Simulation summary

## amorphous InGaZnO4, In atom (bonded to 4 O; 2.61 Å from the defect) at interstitial H (charge +1; as a hydroxyl; nearest metals In at 2.4 Å, Zn at 2.5 Å, Zn at 2.6 Å, In at 2.6 Å and Ga at 2.7 Å)
HSE06 on r²SCAN geometries results
remark: such values missed their lab check, which had only other elements; a learned potential made the glass
¹¹⁵In quadrupolar coupling constant C_Q: -182 MHz

## amorphous In-Ga-Zn oxide (In:Ga:Zn = 2:2:1), In atom (bonded to 6 O at 2.12 to 2.35 Å), defect-free, quenched sample 3
r2SCAN meta-GGA results
remark: such values missed their lab check, which had only other elements; a learned potential made the glass
¹¹⁵In quadrupolar coupling constant C_Q: -166 MHz
asymmetry parameter of the nuclear quadrupole interaction: 0.58

## amorphous phase of In-Ga-Zn-O with 4:1:1 cation stoichiometry, In atom (bonded to 5 O; 3.71 Å from the defect) at an O vacancy (charge +2; the missing O was bonded to 4 In; nearest metals In at 2.2 Å, In at 2.2 Å, In at 2.7 Å, In at 3.4 Å and In at 3.7 Å)
HSE06 on r²SCAN geometries results
remark: such values missed their lab check, which had only other elements; a learned potential made the glass; includes a lasting rearrangement of the glass; the sign means little, as η is near 1
¹¹⁵In quadrupolar coupling constant C_Q: -234 MHz

## amorphous phase of In-Ga-Zn-O with 1:1:4 cation stoichiometry, In atom (bonded to 6 O at 2.15 to 2.32 Å), defect-free, quenched sample 1
r2SCAN meta-GGA results
remark: such values missed their lab check, which had only other elements; a learned potential made the glass
¹¹⁵In quadrupolar coupling constant C_Q: 141 MHz
asymmetry parameter of the nuclear quadrupole interaction: 0.44

## amorphous In-Ga oxide (In:Ga = 1:1), In atom (bonded to 6 O; to 5 O without the defect; 3.60 Å from the defect) at interstitial H (charge -1; as H on metal; nearest metals Ga at 1.7 Å, In at 2.0 Å, In at 2.7 Å, Ga at 3.0 Å and In at 3.6 Å)
HSE06 on r²SCAN geometries results
remark: such values missed their lab check, which had only other elements; a learned potential made the glass; usually not the lowest form at this charge
¹¹⁵In quadrupolar coupling constant C_Q: 234 MHz

## amorphous phase of In-Ga-Zn-O with 3:1:1 cation stoichiometry, In atom (bonded to 5 O; 3.75 Å from the defect) at an O vacancy (charge +2; the missing O was bonded to 1 In and 3 Zn; nearest metals Zn at 2.2 Å, Zn at 2.6 Å, In at 2.7 Å, Zn at 2.7 Å and Zn at 3.3 Å)
LAK on r²SCAN geometries results
remark: such values missed their lab check, which had only other elements; a learned potential made the glass
¹¹⁵In quadrupolar coupling constant C_Q: 189 MHz

## amorphous phase of In-Ga-Zn-O with 2:1:1 cation stoichiometry, In atom (bonded to 5 O; to 6 O without the defect; 2.43 Å from the defect) at an O vacancy holding two H (charge +2; as one H on metal and a hydroxyl; the missing O was bonded to 4 In; nearest metals In at 2.0 Å, In at 2.3 Å, In at 2.4 Å, In at 2.7 Å and In at 3.6 Å)
HSE06 on r²SCAN geometries results
remark: such values missed their lab check, which had only other elements; a learned potential made the glass
¹¹⁵In quadrupolar coupling constant C_Q: 371 MHz

## amorphous phase of In-Ga-Zn-O with 3:1:2 cation stoichiometry, In atom (bonded to 6 O; 3.86 Å from the defect) at an O vacancy holding one H (charge +1; as H on metal; the missing O was bonded to 3 In; nearest metals In at 2.0 Å, In at 2.0 Å, In at 2.2 Å, Ga at 3.5 Å and Zn at 3.7 Å)
HSE06 on r²SCAN geometries results
remark: such values missed their lab check, which had only other elements; a learned potential made the glass; the sign means little, as η is near 1
¹¹⁵In quadrupolar coupling constant C_Q: -177 MHz

## amorphous phase of In-Ga-Zn-O with 2:1:2 cation stoichiometry, In atom (bonded to 5 O at 2.12 to 2.17 Å), defect-free, quenched sample 1
LAK on r²SCAN geometries results
remark: such values missed their lab check, which had only other elements; a learned potential made the glass
¹¹⁵In quadrupolar coupling constant C_Q: 177 MHz

## amorphous In-Zn oxide (In:Zn = 1:3), In atom (bonded to 5 O at 2.07 to 2.20 Å), defect-free, quenched sample 1
HSE06 on r²SCAN geometries results
remark: such values missed their lab check, which had only other elements; a learned potential made the glass
¹¹⁵In quadrupolar coupling constant C_Q: 187 MHz

## amorphous In2O3, In atom (bonded to 5 O; 2.17 Å from the defect) at an O vacancy (charge +2; the missing O was bonded to 4 In; nearest metals In at 2.1 Å, In at 2.2 Å, In at 2.3 Å, In at 2.7 Å and In at 3.5 Å)
LAK on r²SCAN geometries results
remark: such values missed their lab check, which had only other elements; a learned potential made the glass; the structure isn't a minimum in HSE06; includes a lasting rearrangement of the glass
¹¹⁵In quadrupolar coupling constant C_Q: -151 MHz

## amorphous phase of In-Ga-Zn-O with 4:2:3 cation stoichiometry, In atom (bonded to 5 O; 2.26 Å from the defect) at an O vacancy holding two H (charge +2; as one H on metal and a hydroxyl; the missing O was bonded to 3 In; nearest metals In at 2.0 Å, In at 2.2 Å, In at 2.2 Å, Ga at 3.0 Å and Zn at 3.1 Å)
r2SCAN meta-GGA results
remark: such values missed their lab check, which had only other elements; a learned potential made the glass
¹¹⁵In quadrupolar coupling constant C_Q: 197 MHz
asymmetry parameter of the nuclear quadrupole interaction: 0.15